| compound | space group | method | ratio of absorption cross-section to particle volume for a small sphere suspended in water at wavelengths of 400 to 700 nm [μm²/μm³] | ratio of absorption cross-section to particle volume for a small sphere suspended in water at wavelengths of 700 to 1350 nm [μm²/μm³] |
|---|---|---|---|---|
| Sr2PtAu | No. 38 | r2SCAN meta-GGA | 18 | 11 |
| YCo3Al2 | No. 191 | r2SCAN meta-GGA | 21 | 6.1 |
| Nb4SnGeB2 | No. 187 | r2SCAN meta-GGA | 11 | 5.8 |
| Fe3Rh2 | No. 139 | r2SCAN meta-GGA | 11 | 5.4 |
| Rb8PaO6 | No. 148 | r2SCAN+rVV10 | 6.5 | 1.5 |
| BaMgGaSn2 | No. 119 | r2SCAN meta-GGA | 13 | 5.4 |
| La2GaGe3 | Fmmm | r2SCAN meta-GGA | 18 | 4.8 |
| Ta2Te | No. 129 | r2SCAN+rVV10 | 12 | 4.6 |
| ScRuGa | No. 189 | r2SCAN meta-GGA | 14 | 5.1 |
| SrZn2Bi2 | No. 139 | r2SCAN+rVV10 | 14 | 4.4 |
| MgTiRhPt | F-43m | r2SCAN meta-GGA | 13 | 7.1 |
| Ca3In2Ge4 | No. 12 | r2SCAN meta-GGA | 9.6 | 2.5 |
| La2In2Ga | No. 12 | r2SCAN meta-GGA | 17 | 5.9 |
| YRh2Sn | No. 123 | r2SCAN meta-GGA | 17 | 5.2 |
| BaPt2Sn2 | No. 12 | r2SCAN meta-GGA | 23 | 6.5 |
| BaCaCu2Zn2 | No. 164 | r2SCAN meta-GGA | 29 | 4.8 |